Computed values

formula & space group & case & theory & remark & result \\
\hline
Mg$_{3}$RhPd$_{2}$Ga$_{3}$ & No. 189 & Cu$_{\mathrm{Mg}}$ center, site fraction 1/9 & r2SCAN+SOC & - & density of states within about 0.4 eV of the Fermi energy 0.394 states/eV per atom \\
In$_{6}$P$_{2}$As$_{3}$Sb & No. 156 & Sn$_{\mathrm{P}}$ center (site 1 of 2), site fraction 1/6 & DFT (r2SCAN) & - & density of states within about 0.4 eV of the Fermi energy 0.424 states/eV per atom \\
B2 CoAl & No. 221 & - & HSE12 & - & density of states within about 0.4 eV of the Fermi energy 0.203 states/eV per atom \\
Ti$_{5}$Si$_{3}$O & No. 193 & - & hybrid DFT (HSE06) & - & density of states within about 0.4 eV of the Fermi energy 0.364 states/eV per atom; G$_{VRH}$ 130.5 GPa; Young's modulus E in the Hill approximation 315.6 GPa; single-crystal elastic constant C11 368.3 GPa; single-crystal elastic constant C12 113.5 GPa; single-crystal elastic constant C13 81.05 GPa \\
Ta$_{2}$CoSi$_{2}$ & No. 12 & - & mBEEF & - & density of states within about 0.4 eV of the Fermi energy 0.491 states/eV per atom \\
Hf$_{8}$C$_{4}$N & No. 166 & Si$_{\mathrm{C}}$ center (site 1 of 2), site fraction 1/8 & vdW-DF3-opt1 & - & density of states within about 0.4 eV of the Fermi energy 0.383 states/eV per atom \\
Hf2Nb2S5Te3 & Pm & As substituting for Te (site 3 of 3), 1 in 6 & r2SCAN+D3(BJ) & - & density of states within about 0.4 eV of the Fermi energy 0.419 states/eV per atom \\
MnPd14Ga & P4/mmm & Cd substituting for Pd (site 2 of 5), 1 in 28 & HISS & - & density of states within about 0.4 eV of the Fermi energy 0.335 states/eV per atom; spin polarisation in the vicinity of the Fermi level -30.38 %; maximum site-projected spin moment 4.511 μ_B \\
Ta$_{2}$Si & No. 140 & Pd$_{\mathrm{Ta}}$ center, site fraction 1/16 & optB88-vdW & - & density of states within about 0.4 eV of the Fermi energy 0.570 states/eV per atom \\
Sr$_{2}$IrCu$_{3}$Ga$_{4}$ & No. 115 & neutral Ga$_{\mathrm{i}}$ center, 30-atom supercell & r2SCAN+SOC & - & density of states within about 0.4 eV of the Fermi energy 0.411 states/eV per atom \\
Ti$_{6}$Rh$_{7}$Al$_{16}$ & No. 225 & - & r2SCAN+rVV10+SOC & - & density of states within about 0.4 eV of the Fermi energy 0.533 states/eV per atom \\
Ir$_{3}$S$_{8}$ & No. 148 & Cl$_{\mathrm{S}}$ center (4-fold site), site fraction 1/24 & optB88-vdW & - & density of states within about 0.4 eV of the Fermi energy 0.229 states/eV per atom \\
MgPd$_{2}$Ga & No. 225 & neutral V$_{\mathrm{Ga}}$ center, 32-atom supercell & DFT-LDA & - & density of states within about 0.4 eV of the Fermi energy 0.422 states/eV per atom \\
Ca$_{2}$Pt$_{3}$PdAl$_{4}$ & No. 115 & Au$_{\mathrm{Pt}}$ center (4-fold site), site fraction 1/12 & r2SCAN-L & - & density of states within about 0.4 eV of the Fermi energy 0.489 states/eV per atom \\
AgCu2Cl4 & P-42m & Hg substituting for Cu, 1 in 8 & DFT (PBEsol) & - & density of states within about 0.4 eV of the Fermi energy 0.840 states/eV per atom; spin polarisation in the vicinity of the Fermi level -17.41 %; maximum site-projected spin moment 0.198 μ_B \\
NbCoP & No. 62 & - & mBEEF & - & density of states within about 0.4 eV of the Fermi energy 0.679 states/eV per atom \\
TiWN$_{2}$ & No. 156 & O$_{\mathrm{N}}$ center (next to 1 Ti and 3 W), 6.25% O-doped & DFT (r2SCAN) & - & density of states within about 0.4 eV of the Fermi energy 0.475 states/eV per atom \\
Ir3Rh & P4/mmm & Ni substituting for Ir (next to 12 Ir), 1 in 24 & DFT (r2SCAN) & - & density of states within about 0.4 eV of the Fermi energy 1.029 states/eV per atom \\
CoSn$_{2}$ & No. 140 & Sb$_{\mathrm{Sn}}$ center, 25% Sb-doped & MS-B86bl & - & density of states within about 0.4 eV of the Fermi energy 0.544 states/eV per atom \\
Y$_{2}$AgGe$_{2}$ & No. 127 & - & DFT (r2SCAN) & - & density of states within about 0.4 eV of the Fermi energy 0.405 states/eV per atom \\
Sr2Pd4CuGa3 & P-4m2 & - & LAK & - & density of states within about 0.4 eV of the Fermi energy 0.450 states/eV per atom \\
ScAu8Ga2 & P-1 & - & v2-sregTM & - & density of states within about 0.4 eV of the Fermi energy 0.289 states/eV per atom \\
Cd$_{3}$MnS$_{2}$Se$_{2}$ & No. 12 & - & DFT (PBEsol) & - & density of states within about 0.4 eV of the Fermi energy 0.193 states/eV per atom; spin polarisation in the vicinity of the Fermi level 53.98 %; maximum site-projected spin moment 4.173 μ_B \\
Ba$_{3}$Zn$_{4}$Ga$_{2}$ & No. 12 & - & MN12-L & - & density of states within about 0.4 eV of the Fermi energy 0.922 states/eV per atom \\
omega-phase Ti & - & - & DFT-LDA & - & density of states within about 0.4 eV of the Fermi energy 1.210 states/eV per atom \\
ScZr3Rh12 & P4/mmm & - & vdW-DF3-opt1 & - & density of states within about 0.4 eV of the Fermi energy 0.929 states/eV per atom \\
Nb$_{4}$Ru$_{5}$Ir & No. 2 & neutral V$_{\mathrm{Nb}}$ center (9-fold site), 30-atom supercell & BEEF-vdW & - & density of states within about 0.4 eV of the Fermi energy 0.777 states/eV per atom \\
CaFe2SiP & I4mm & - & revTPSS & - & density of states within about 0.4 eV of the Fermi energy 0.755 states/eV per atom \\
SrRuCoAs$_{2}$ & No. 119 & neutral V$_{\mathrm{Sr}}$ center, 25-atom supercell & rev-vdW-DF2 & - & density of states within about 0.4 eV of the Fermi energy 0.416 states/eV per atom \\
Ir$_{2}$Ni$_{4}$In$_{2}$C & No. 123 & - & rev-vdW-DF2 & doubtful: the average over energy may be far from the value at the Fermi level itself, and can even change the other way & density of states within about 0.4 eV of the Fermi energy 0.532 states/eV per atom \\
Pt$_{5}$S$_{3}$Se$_{5}$Te$_{2}$ & No. 156 & - & HSE12s & - & density of states within about 0.4 eV of the Fermi energy 0.142 states/eV per atom \\
cubic BaFeO$_{3}$ & No. 221 & Se$_{\mathrm{O}}$ center, 16.7% Se-doped & DFT (r2SCAN) & - & density of states within about 0.4 eV of the Fermi energy 0.162 states/eV per atom; spin polarisation in the vicinity of the Fermi level 49.82 %; total spin magnetic moment of the cell 8 μ_B; maximum site-projected spin moment 3.171 μ_B \\